LDA gives RbSbTe₂ (space group R3̄m) a computed band gap of 0.63 eV.
evGW@r2SCAN predicts that BaSrScNbO6 (space group Cm) (+1% biaxial strain in the (001) plane, other dimensions held) has a computed band gap of 5.23 eV.
HSE06 gives K₃Fr₂I₂Br₃ (space group C2/m) a computed band gap of 4.70 eV.
PBEsol+DMFT gives Mo₂TaN (space group C2/m) a computed band gap of 0.00 eV.